DFT results

We ran ωB97M-V//ωB97X-D3(BJ) on the gas-phase dissociation GaCl3(SMe2) → GaCl2(SMe2) + Cl (remark: not checked against measurements) and found that its bond dissociation energy at 0 K is 4.39 eV.

When the gas-phase dissociation Ta(CH2Ph)Cl4 → Ta(CH2Ph)Cl3 + Cl is calculated with B2GP-PLYP-D3(BJ)//ωB97X-D3(BJ) (remark: not checked against measurements), the bond dissociation energy at 0 K is 3.90 eV.

We ran CCSD(T)//ωB97X-D3(BJ) on the reaction RuOCl2(g) → RuOCl(g) + Cl(g) (remark: not checked against measurements; some of this molecule's thresholds have a large triples correction; a ground state's spin is unsure; spin-contaminated) and found that its bond dissociation energy at 0 K is 3.60 eV.

We ran ωB97M-V//ωB97X-D3(BJ) on the gas-phase dissociation Mo(O)Me → MoO + CH3 (remark: not checked against measurements) and found that its bond dissociation energy at 0 K is 2.89 eV.